Within mBEEF, Al4CuIr2 in R-3m, #166 is found to have a D(E) averaged from about 0.2 eV below to about 0.2 eV above EF of 0.264 states/eV per atom.
Within optB88-vdW, Ba4O3 in R-3m (at 2 GPa) is found to have a D(E) averaged from about 0.2 eV below to about 0.2 eV above EF of 0.350 states/eV per atom.
Within PBEsol, Co2Cu2Ti3 in I4/mmm, #139 (at 6 GPa) is found to have a D(E) averaged from about 0.2 eV below to about 0.2 eV above EF of 0.800 states/eV per atom, an electron spin polarization in an energy window around EF of -24.31 % and a maximum local spin moment of 0.317 μB.
Within PBEsol, Fe5Pt3 in I4/mmm, #139 is found to have a D(E) averaged from about 0.2 eV below to about 0.2 eV above EF of 0.924 states/eV per atom, an electron spin polarization in an energy window around EF of -53.45 %, a modulus of rigidity (Hill average) of 75.21 GPa, a VRH Young's modulus of 201.7 GPa, a C11 of 270.0 GPa and a C12 of 189.9 GPa.
AuNiZr2 in Pmc21, #26 was studied in HSE06, where its D(E) averaged from about 0.2 eV below to about 0.2 eV above EF equals 0.725 states/eV per atom.
Within PBEsol, Pt7Pb in Fm-3m (+2% biaxial strain in the (110) plane) (remark: doubtful: the average over energy may be far from the value at the Fermi level itself, and can even change the other way) is found to have a D(E) averaged from about 0.2 eV below to about 0.2 eV above EF of 1.149 states/eV per atom.
Cu2GaPdSc4 in R-3m, #166 ((11-20) in-plane biaxial strain of +1%) was studied in LDA, where its D(E) averaged from about 0.2 eV below to about 0.2 eV above EF equals 0.777 states/eV per atom.
Sc4RuCo in I422 (at 8 GPa) was studied in LDA, where its D(E) averaged from about 0.2 eV below to about 0.2 eV above EF equals 1.049 states/eV per atom.
Within PBEsol, CoPt3Sc4 in Pmm2, #25 (fixed Sc4CoNi3 cell) is found to have a D(E) averaged from about 0.2 eV below to about 0.2 eV above EF of 0.769 states/eV per atom.
Within PBEsol+SOC, Co2Ta in Fd-3m, #227 is found to have a D(E) averaged from about 0.2 eV below to about 0.2 eV above EF of 1.412 states/eV per atom, a maximum local spin moment of 0.285 μB and a largest orbital moment magnitude on any atom of 0.021 μB.
Co2FeGa in P4/mmm, #123 was studied in HSE06, where its D(E) averaged from about 0.2 eV below to about 0.2 eV above EF equals 0.254 states/eV per atom, its electron spin polarization in an energy window around EF equals -7.81 % and its maximum local spin moment equals 3.155 μB.
Within OFR2, CePtSi in I41md (at 4.5 GPa) is found to have a D(E) averaged from about 0.2 eV below to about 0.2 eV above EF of 1.511 states/eV per atom.
Within LDA, IOTl in Pmmn, #59 is found to have a D(E) averaged from about 0.2 eV below to about 0.2 eV above EF of 0.120 states/eV per atom, a modulus of rigidity (Hill average) of 15.26 GPa, a VRH Young's modulus of 40.72 GPa and a Hill-averaged Poisson ratio of 0.334.
Within SG4, η2-AlCu is found to have a D(E) averaged from about 0.2 eV below to about 0.2 eV above EF of 0.209 states/eV per atom.
Within r2SCAN+SOC, Ag2Co2In3Sb3 in P3m1, #156 is found to have a D(E) averaged from about 0.2 eV below to about 0.2 eV above EF of 0.503 states/eV per atom.
O3VY in Pm-3m, #221 was studied in r²SCAN, where its D(E) averaged from about 0.2 eV below to about 0.2 eV above EF equals 0.620 states/eV per atom and its electron spin polarization in an energy window around EF equals 95.92 %.
Al4CdIn2La in P4/mmm, #123 (uniaxially strained by +3% along [110], zero transverse strain) was studied in HSE12s, where its D(E) averaged from about 0.2 eV below to about 0.2 eV above EF equals 0.328 states/eV per atom.
Cd3Ga3Ge2Pt in P-62m, #189 was studied in SCAN+rVV10 (remark: doubtful), where its D(E) averaged from about 0.2 eV below to about 0.2 eV above EF equals 0.409 states/eV per atom.
When unstrained Ga2Ho (P6/mmm) is measured, the ordered moment is 9.5 μB (for Ho, 4.2 K). Within WC, Ga2Ho in Fd-3m, #227 (fixed HoAl2 cell) is found to have a D(E) averaged from about 0.2 eV below to about 0.2 eV above EF of 5.470 states/eV per atom, an electron spin polarization in an energy window around EF of -90.12 % and a maximum local spin moment of 3.540 μB.
Within r²SCAN, In2Ga2BAs5 in R3m (-1.5% biaxial strain in the (0001) plane) is found to have a D(E) averaged from about 0.2 eV below to about 0.2 eV above EF of 0.029 states/eV per atom, a total energy per atom referenced to zero strain of 4.806 meV/atom and a mean in-plane normal stress in the tension-positive convention of -2.231 GPa.
Within r2SCAN+rVV10, RuPtCu2Al2 in Fmm2 is found to have a D(E) averaged from about 0.2 eV below to about 0.2 eV above EF of 0.480 states/eV per atom.
GaBiC in R-3m (on the lattice of GaBiO) was studied in LDA, where its D(E) averaged from about 0.2 eV below to about 0.2 eV above EF equals 0.491 states/eV per atom.
Within r2SCAN+rVV10, AlGaIn4Pd2 in P-6m2, #187 is found to have a D(E) averaged from about 0.2 eV below to about 0.2 eV above EF of 0.380 states/eV per atom.
NbSe4Zr in P2/m, #10 (under uniaxial strain of +3% in the [001] direction) was studied in LDA, where its D(E) averaged from about 0.2 eV below to about 0.2 eV above EF equals 0.491 states/eV per atom.
Within r2SCAN+SOC, Ag5Cu3 in I4mm (-2% uniaxial strain along [100]) is found to have a D(E) averaged from about 0.2 eV below to about 0.2 eV above EF of 0.249 states/eV per atom.
Within BLYP, TaIr2Al5 in I4/mmm is found to have a D(E) averaged from about 0.2 eV below to about 0.2 eV above EF of 0.148 states/eV per atom.
Within HSE06, Fe7Pt in Pmmm, #47 is found to have a D(E) averaged from about 0.2 eV below to about 0.2 eV above EF of 0.357 states/eV per atom, an electron spin polarization in an energy window around EF of -38.14 %, a modulus of rigidity (Hill average) of 31.24 GPa, a VRH Young's modulus of 87.82 GPa, a maximum local spin moment of 3.305 μB and a Hill-averaged Poisson ratio of 0.406.
Within LDA, HfMoN2 in P-6m2 (-2.25% biaxial strain in the (10-10) plane, other dimensions held) is found to have a D(E) averaged from about 0.2 eV below to about 0.2 eV above EF of 0.354 states/eV per atom.
MoW2 in Cmcm, #63 ((001) in-plane biaxial strain of +2.4%, no out-of-plane cell relaxation) was studied in r²SCAN, where its D(E) averaged from about 0.2 eV below to about 0.2 eV above EF equals 0.448 states/eV per atom and its mean in-plane normal stress in the tension-positive convention equals 14.79 GPa.
PdIn in Pm-3m (+2.4% biaxial strain in the (110) plane) was studied in HSE06, where its D(E) averaged from about 0.2 eV below to about 0.2 eV above EF equals 0.257 states/eV per atom and its mean magnitude of the group velocity on the Fermi surface equals 13.90 10⁵ m/s.
Au2LaSi2 in P4/nmm, #129 (fixed UAu2Si2 cell) was studied in PBEsol, where its D(E) averaged from about 0.2 eV below to about 0.2 eV above EF equals 0.285 states/eV per atom.
AsS2 in P-3m1 was studied in r2SCAN+D3(BJ), where its D(E) averaged from about 0.2 eV below to about 0.2 eV above EF equals 0.433 states/eV per atom, its mean magnitude of the group velocity on the Fermi surface equals 5.042 10⁵ m/s, its modulus of rigidity (Hill average) equals 19.77 GPa, its VRH Young's modulus equals 51.26 GPa, its ΔE (vs. P21 phase) equals 147.4 meV/atom and its Hill-averaged Poisson ratio equals 0.296.